Simulation summary

At the HSE level, orthorhombic CeIn2 (space group Cmmm) shows a magnetic moment of 0.00 μB/atom.